Simulation summary

* YPa2S3 (space group I4/mmm): DFT-r2SCAN volume 21 Å³/atom
* Nb4CuInC2 (space group P-6m2): DFT-r2SCAN nearest neighbours (Nb–C) 2.18 Å, nearest neighbours (Nb–Cu) 2.72 Å, nearest neighbours (Nb–In) 3.04 Å